Calculations on CN adsorbed on Si-terminated PtSi(011) (axes b < a < c) with rev-vdW-DF2 yield a Bader charge on the adsorbate (net) of -0.84 e, a work function change upon adsorption at one adsorbate per 1.58 nm² of 0.51 eV and a highest harmonic wavenumber of the adsorbate of 2171 cm-1. Calculations on a vacancy of O next to a vacancy of Si in α-quartz SiO2 (P3221) (net spin 0 μB at charge +2 and 1 μB at charge +1, in a metastable form at charge +2) with HISS (remark: a lower electronic state was found; it has rearranged away from the named sites; one charge is never the lowest (negative U); an unsure charge correction) yield a configuration coordinate displacement ΔQ for the +2/+1 transition of 19.20 amu^½ Å and a largest shift in atomic position between the relaxed +2 and +1 charge states of 1.37 Å. Calculations on an oxygen–sulfur defect pair (Oᵢ–S_Ge) in α-Ge (at the measured lattice, charge +2, atom: S with 4 Ge at 2.40 to 2.57 Å and 1 O at 2.81 Å, part of the defect) with r2SCAN yield a ground-state partial charge on sulfur from Bader analysis of -0.75 e. With ωB97M-V//ωB97X-D3(BJ), we obtain for the dissociation of gas-phase WF⁺ into W⁺ and F (remark: not checked against measurements; includes a large, rough spin-orbit shift) a 0 K dissociation energy of 5.06 eV. With r²SCAN+rVV10, we obtain for polar orthorhombic (Pca21) ZrO2 with Ce on 3.12% of the cation sites (stress-free, one quasi-random Zr31CeO64 cell, uniform polarization reversal through the tetragonal structure) (remark: not checked against measurements) a polarisation switching barrier of 36.7 meV per formula unit, an end-point energy difference of the switching path (final minus initial) at fixed dopant arrangement of -0.1 meV per formula unit and a half of the polarisation reversal 2P_s along the c-axis of 52.4 μC cm⁻². With a collision-limit estimate on CCSD(T)//PBE0-D3(BJ), we obtain for the gas-phase reaction BH2(NHtBu) → BH2 + NHtBu (remark: not checked against measurements) an upper-bound log10 k(p→∞) at 200 °C, with k in s⁻¹ of -43.2, an upper-bound log10 k(p→∞) at 300 °C, with k in s⁻¹ of -32.3 and an upper-bound log10 k(p→∞) at 400 °C, with k in s⁻¹ of -24.5. Calculations on (cyclopentadienyl)tris(dimethylamido)hafnium adsorbed on a full inhibitor layer of benzenethiol (bound by PhSH + NH2* → C6H5S* + NH3; 3.4 per nm²) on a-Si₃N₄ with 4.3 NH₂/nm² and 4.3 NH/nm² (1.16 nm² supercell) with transition-state theory on rev-vdW-DF2//r²SCAN+rVV10 (remark: not checked against measurements; one patch of a glass that a learned potential made; the slab has a lower form; with estimated vibrations) yield a log10 k_des (k_des in s⁻¹) for desorption of the intact molecule at 150 °C of 12.5. With r2SCAN, we obtain for a missing aluminum atom in Al₃V (I4/mmm, no. 139) (Al 2b site, D0_22 structure) (remark: its electronic state is unsure) an Ω_rel (supercell size: 256 sites) of -3.0 Å3 and a shortest vacancy–Al distance of 2.70 Å. Calculations on an extra molybdenum atom in amorphous SiOₓ where x = 1.5 (lowest-energy site per supercell, averaged over supercells) with r2SCAN (remark: not checked against measurements; the glass is a bond-switching model; inside a band) yield a (+/2+) charge transition level above the VBM of -0.36 eV. Calculations on the hcp Ru (101̄2)[12̄10] symmetrical tilt grain boundary containing O (interstitial solute, N/A = 5.84 nm⁻²) with r²SCAN + Landauer transport (remark: this method missed its lab check on pure metals' clean boundaries; may not be converged) yield an excess specific resistance relative to the clean boundary of 0.206 fΩ m², a Sharvin-corrected specific resistance of 0.749 fΩ m², an electron reflection coefficient R (mean) of 56.6 % and a Landauer conductance per unit cross-sectional area of 0.7558 ×10¹⁵ S/m². Calculations on OH-for-S substitution in a free-standing octahedral (1T) HfS₂ monolayer with r²SCAN+rVV10 (remark: a shallow level, mostly set by the cell's size; depends on the cell's size; such values missed their lab check) yield a (0/+) charge transition level above the VBM of 1.41 eV, a (0/+) charge transition level below the CBM of 0.22 eV and a vacuum-referenced (+1/0) charge transition level of -5.30 eV. Calculations on the reaction CF₃OH(g) + e⁻ → CF₂OH⁺(g) + F(g) + 2e⁻ (parent molecule: trifluoromethanol) with r²SCAN-D4//ωB97X-D3(BJ) yield a thermodynamic threshold energy at 0 K of 13.17 eV.